Calculated properties

formula, space group, method, R(450 nm) [%], R(550 nm) [%], R(633 nm) [%], R(650 nm) [%]
NbNi9As2 (niobium nickel arsenide), P4/mmm, r2SCAN, 57, 58, 60, 61
Ba4AgAuI2, P2/m, r²SCAN+rVV10, 16, 18, 28, 29